Calculated properties

Crystal	Space group	System	Method	Remark	Energy per atom referenced to the P2/m-ordered phase with 44% unlike pairs [meV/atom]
zirconium vanadium molybdenum nitride (ZrVMo<sub>2</sub>N<sub>4</sub>)	P2/m	P2/m chemical order, 67% hetero-pairs	N12	doubtful: it includes the strain energy of another functional's geometry	-4.366